Calculated properties

AgCuIn4 (P4/mmm)
functional: DFT-PBEsol
remark: without LO-TO splitting
highest Γ-point phonon frequency: 167 cm-1

AlCu4Y (F-43m)
functional: PET-MAD-S 1.6 (machine-learned potential)
remark: without LO-TO splitting
highest Γ-point phonon frequency: 290 cm-1

AuLaSSrTe2 (Cmcm), -0.8% (001) biaxial strain
functional: HISS
theoretical smallest valence-to-conduction band gap at the same k-point: 1.724 eV

AgCd2AlS4 (I-42m), on the lattice of AgHg2AlS4
functional: DD-r2SCANH
theoretical smallest valence-to-conduction band gap at the same k-point: 3.007 eV